First-principles data

formula; space group; system; functional; remark; result
YCdRbBr6; P312; -; r²SCAN-L; -; calculated band gap 3.62 eV
CdMg2BeTe4; P-42m; -; DFT (PBEsol); -; static permittivity 9.3
Al2W2Ti; P4/mbm; -; MACE-MPA-0 (machine-learned potential); -; bulk modulus 259 GPa
Zn3Pt; P63/mmc; -; hybrid DFT (HSE06); -; calculated band gap 0.00 eV
Ti2Ba3S7; I4/mmm; pressure: 0.5 GPa; hybrid DFT (HSE06); doubtful; calculated smallest direct gap 0.778 eV
Y4AsBi3; Cmmm; -; DFT (PBEsol); -; energy of formation -1.09 eV/atom
BiSr2Cs2As; P4mm; -; WC; -; calculated smallest direct gap 0.823 eV
AlZnRh2; Fm-3m; uniaxially strained by -1% along [001]; DFT (r2SCAN); without LO-TO splitting; top optical phonon 308 cm-1